Q: What does PBE+D3(BJ) give for Cl substituting for Se in VSe2 (P-3m1) (1 in 18)?
A: The lattice constant a is 3.286 Å, the lattice parameter c is 5.998 Å, the average nearest-neighbor distance at the 3-coordinate dopant site is 2.507 Å and the volume change per atom is -0.401 %.

Task: estimate the PBE result for ZrRuN2 (R-3m).
Answer: lattice constant a 3.311 Å, lattice parameter c 13.44 Å, density 8.601 g cm⁻³, average distance from each atom to its closest neighbor 2.196 Å and minimum nearest-neighbour distance 2.175 Å

Q: What does r2SCAN give for Cd₂MgTe₃ (I-4m2)?
A: The lattice constant a is 4.620 Å, the lattice parameter c is 19.52 Å, the density is 5.036 g cm⁻³, the average distance from each atom to its closest neighbor is 2.817 Å and the average bond length from Cd to its 4 closest atoms is 2.840 Å.

Task: estimate the PBEsol result for CdMnTe₂ (Cm).
Answer: lattice constant a 7.692 Å, unit cell dimension b 4.509 Å and lattice parameter c 7.733 Å

Q: What does PBEsol give for Ba₂KNb₃O₉ (P-3m1)?
A: The lattice constant a is 5.724 Å and the lattice parameter c is 7.016 Å.

Q: What does r2SCAN give for Br substituting for Se in Cd3S2Se (I-4m2) (1 in 5)?
A: The lattice constant a is 4.237 Å, the lattice parameter c is 18.05 Å, the average nearest-neighbor distance at the 4-coordinate dopant site is 2.875 Å and the volume change per atom is 1.945 %.

Q: What does rev-vdW-DF2 give for Hf2TaSe6 (P-3m1)?
A: The lattice constant a is 3.649 Å and the lattice parameter c is 18.53 Å.

Task: estimate the PBEsol result for O₄RuW (Cmmm).
Answer: lattice constant a 6.763 Å, unit cell dimension b 6.841 Å, lattice parameter c 2.775 Å, density 9.026 g cm⁻³, average distance from each atom to its closest neighbor 1.957 Å and minimum nearest-neighbour distance 1.922 Å